| Formula | Symmetry | Case | Theory | Remark | Formation energy [eV] |
|---|---|---|---|---|---|
| tetragonal SrRhNiGa₂ | I4̄m2, #119 | neutral Sr antisite on the Rh site, supercell size: 25 atoms, reference: pure elements | HSE06 | doubtful: it includes the strain energy of another functional's geometry | 4.59 |